Computed values

Calculations on a bismuth dopant on a zirconium site (BiZr) in Zr₂Hf₃CN₄ (#139) (1 out of 10) with DFT (r2SCAN) (remark: doubtful) yield a near-Fermi-level density of states (DOS, window half-width ≈ 0.4 eV) of 0.255 states/eV per atom.

With hybrid DFT (HSE06), we obtain for the (110) surface of LaAgZn2 (Fm-3m) (7.2 Å film) (remark: doubtful: it includes the strain energy of another functional's geometry) a surface energy of 0.87 J m-2.

Calculations on a 2D sheet of TiHfSSe₃ (#12) (2 monolayers) with rev-vdW-DF2 yield a workfunction of 5.65 eV.

With DFT-PBEsol, we obtain for the (110) surface of Sc5Co4Ga (P4/mmm) (8.8 Å film) a magnetization M of 0.00 μ_B/atom.

With DFT (r2SCAN), we obtain for a selenium dopant on an oxygen site (SeO) (site 4 of 4) in Ti₂MgO₄ (#160) (1 out of 16) an a-axis length of 6.012 Å, a cell parameter along the c axis of 15.09 Å, an average of the 4 shortest interatomic distances from the doping site of 2.481 Å and a relative change in mean atomic volume of 3.097 %.

Calculations on a titanium dopant on a hafnium site (TiHf) in Pd₉NbHf₂ (#123) (1 out of 4) with HSEsol yield a near-Fermi-level density of states (DOS, window half-width ≈ 0.4 eV) of 0.314 states/eV per atom, a spin polarization near EF of 39.94 %, a total spin moment ms of the cell of 2.307 μB and a maximum local spin moment of 1.210 μB.

Calculations on V₂KCsN₄ (#119) with mBJ yield a calculated bandgap energy of 0.89 eV.

With AM05, we obtain for Mg₃Ga (#221) a calculated bandgap energy of 0.00 eV.

With DFT (r2SCAN), we obtain for a neutral O interstitial in HCrO2 (Cc) (32-atom cell) a total spin moment ms of the cell of 0.000 μB and a maximum local spin moment of 2.547 μB.

With hybrid DFT (HSE06), we obtain for SnPbSr₂O₆ (010) (#14) (slab thickness = 8.8 Å) a mean distance to the closest neighbouring atom of 2.112 Å, a height difference between the highest and lowest nuclei in the film of 7.963 Å and a shortest nearest-neighbor distance of 1.942 Å.

Calculations on Fe3NiB2 (Fmm2) with PET-OMat-S (machine-learned potential) yield a modulus of rigidity (Hill average) of 112.6 GPa, a Hill-averaged Young's modulus of 289.2 GPa, a highest Γ-point phonon frequency of the simulation cell of 523.3 cm-1, a νH of 0.285, a polycrystalline longitudinal sound velocity of 7.001 km/s and a transverse sound velocity vt of the polycrystalline aggregate of 3.842 km/s.

With DFT (LDA), we obtain for Si substituting for In (site 1 of 2) in CdIn2SnO6 (R3) (1 in 6) (remark: doubtful: it includes the strain energy of another functional's geometry) a substitution energy E_sub of -1.61 eV.

Calculations on KAs₂ (#12) with hybrid DFT (HSE06) yield a calculated maximum gap around the Fermi energy of 1.060 eV and a calculated gap between the highest occupied and lowest unoccupied levels of 1.060 eV.

With AM05, we obtain for Mg₂BaP₂ (#139) a calculated maximum gap around the Fermi energy of 0.648 eV and a calculated gap between the highest occupied and lowest unoccupied levels of 0.648 eV.

Calculations on a cobalt dopant on a palladium site (CoPd) in merenskyite (palladium ditelluride) (1 out of 9) with DFT (r2SCAN) yield an a-axis length of 4.045 Å, a cell parameter along the c axis of 5.254 Å, an average of the 6 shortest interatomic distances from the doping site of 2.569 Å and a relative change in mean atomic volume of -0.698 %.

With r2SCAN+D3(BJ), we obtain for CuAgGeSe₃ (010) (#9) (slab thickness = 12.1 Å) an ionization energy of 5.17 eV.

Calculations on a silicon dopant on a phosphorus site (SiP) (next to 5 Nb and 1 Ta) in Nb₄Ta₂As₃P₃ (#8) (1 out of 9) with hybrid DFT (HSE06) yield a near-Fermi-level density of states (DOS, window half-width ≈ 0.4 eV) of 0.173 states/eV per atom.

Calculations on a neutral sulfur-on-selenium antisite defect (SSe) (site 2 of 9) in MoTa₄SSe₉ (#160) (relative to the pure elements, supercell of 45 atoms) with r2SCAN+D3(BJ)-ATM+SOC (remark: doubtful: it includes the strain energy of another functional's geometry) yield a formation enthalpy of -0.55 eV.

With sX-LDA, we obtain for a neutral tin-site vacancy (VSn) (site 2 of 2) in Sn₂BaO₃ (#29) (24-atom supercell) a calculated maximum gap around the Fermi energy of 1.339 eV and a calculated gap between the highest occupied and lowest unoccupied levels of 0.026 eV.

With DFT (r2SCAN), we obtain for a neutral ruthenium-site vacancy (VRu) in Ru₂LaGeP (#107) (25-atom supercell) a near-Fermi-level density of states (DOS, window half-width ≈ 0.4 eV) of 0.457 states/eV per atom.

Calculations on SnGe₂Si₄C₃ (#8) with DFT-PBEsol yield a near-Fermi-level density of states (DOS, window half-width ≈ 0.4 eV) of 0.160 states/eV per atom.

With DFT-PBEsol, we obtain for As substituting for Si in CrMnIrSi (F-43m) (1 in 8) (remark: doubtful) a near-Fermi-level density of states (DOS, window half-width ≈ 0.4 eV) of 0.408 states/eV per atom, a spin polarization near EF of 71.14 %, a total spin moment ms of the cell of 17 μB and a maximum local spin moment of 2.822 μB.

Calculations on Sc₅Sb₄S (100) (#139) (slab thickness = 6.0 Å) with HSEsol yield a calculated bandgap energy of 0.00 eV.

Calculations on magnesium cyanamide (112̄0) (#166) (slab thickness = 9.8 Å) with DFT-PBEsol yield an electron affinity (EA) of 1.85 eV.

With DFT-PBEsol, we obtain for Zn₄BeSe₃Te₂ (100) (#44) (slab thickness = 6.1 Å) an ionization energy of 5.28 eV.

With hybrid DFT (HSE06), we obtain for neutral interstitial copper (Cuᵢ) in copper(III) fluoride (#204) (32-atom simulation cell, F-rich chemical potentials) (remark: doubtful: it includes the strain energy of another functional's geometry) a formation enthalpy of 1.37 eV.

Calculations on CuWTi₂ (110) (#123) (slab thickness = 6.7 Å) with hybrid DFT (HSE06) yield a calculated bandgap energy of 0.00 eV.

Calculations on BaPb4TeS4 (Imm2) with PET-OMat-S (machine-learned potential) (remark: doubtful: the cell and its end members may not have kept one structure) yield a mixing enthalpy with respect to Immm BaPb₄Te₅ and Immm BaPb₄S₅ of 11.23 meV/atom.

With DFT-PBEsol, we obtain for a neutral nitrogen-site vacancy (VN) (site 2 of 3) in anti-B-sesquioxide-type magnesium nitride (45-atom simulation cell, Mg-rich chemical potentials) (remark: doubtful) a formation enthalpy of 1.93 eV.

With PET-OMAD-S (machine-learned potential), we obtain for a neutral phosphorus-site vacancy (VP) (next to 4 Ga) in AlGa₇N₆P₂ (#156) (relative to the pure elements, supercell of 48 atoms) a formation enthalpy of -0.92 eV.

Calculations on Pb substituting for As (site 4 of 4) in Zr7As4 (P-1) (1 in 16) with DFT (LDA) yield a near-Fermi-level density of states (DOS, window half-width ≈ 0.4 eV) of 0.735 states/eV per atom.

With DFT-PBEsol, we obtain for CuAu₂ (#62) an a-axis length of 5.541 Å, a unit-cell edge length b of 3.987 Å, a cell parameter along the c axis of 8.268 Å, a volumetric mass density of 16.64 g/cm³, a mean distance to the closest neighbouring atom of 2.680 Å and a shortest nearest-neighbor distance of 2.675 Å.